First-principles data

Calculations on Si on B's site next to a vacancy of B in h-BN in P63/mmc (at the measured lattice, charge 0) with r2SCAN (remark: such values missed their lab check, which had only other elements) yield a B 1s binding energy shift relative to defect-free bulk in the initial-state approximation (single atom 3.5 Å from the defect centre) of -0.43 eV and a B 1s binding energy shift relative to defect-free bulk in the initial-state approximation (single atom 3.9 Å from the defect centre) of -0.06 eV.